Calculated properties

Compound; Symmetry; Theory; Remark; Surface formation energy [J m⁻²]
monoclinic Tl₈In₆Se₁₁(112) surface; Cm; r²SCAN+rVV10; perhaps lowered by a distortion; 0.40